Calculated properties

At the PBEsol+Gutzwiller level, Zr3NbC4 (space group Pm-3m) (bands: pbesol) shows a m*/m_band (Gutzwiller approximation) of 1.01, a γ per f.u. (Gutzwiller) of 3.9 mJ/(mol K²) and a √⟨m_z²⟩ on the most magnetic site (DFT+Gutzwiller) of 1.63 μB.
According to r²SCAN+Gutzwiller, TiCrAs (space group No. 189) has a m*/m_band (Gutzwiller approximation) of 1.16 and a √⟨m_z²⟩ on the most magnetic site (DFT+Gutzwiller) of 1.846 μB.
According to r²SCAN+Gutzwiller, SrPd2Ge2 (space group No. 139) has a m*/m_band (Gutzwiller approximation) of 1.00 and a √⟨m_z²⟩ on the most magnetic site (DFT+Gutzwiller) of 0.619 μB.
According to r²SCAN+Gutzwiller, Ba3Pd7B2 (space group No. 166) has a m*/m_band (Gutzwiller approximation) of 1.00, a γ per f.u. (Gutzwiller) of 12.8 mJ/(mol K²) and a √⟨m_z²⟩ on the most magnetic site (DFT+Gutzwiller) of 0.57 μB.
At the r²SCAN+Gutzwiller level, Ti2IrAl3 (space group No. 194) shows a m*/m_band (Gutzwiller approximation) of 1.08, a γ per f.u. (Gutzwiller) of 22.0 mJ/(mol K²) and a √⟨m_z²⟩ on the most magnetic site (DFT+Gutzwiller) of 1.535 μB.